Simulation summary

LaMo2Si2C (space group P4/mmm)
functional: r²SCAN
lowest optical phonon at the zone centre (negative if imaginary): 125.6 cm⁻¹

scheelite-type CaMoO4 (space group I41/a), +1% biaxial strain in the (110) plane
functional: GGA-PBEsol
lowest optical phonon at the zone centre (negative if imaginary): 102.8 cm⁻¹